Simulation summary

Within RPBE, In1 Nd1 Ni4 (100) [F-43m] is found to have a RPBE E_ads(CO, molecular) of -1.65 eV.
Au1 Ni4 Tm1 (111) [F-43m] was studied in RPBE, where its RPBE E_ads(CO, molecular) equals -1.82 eV.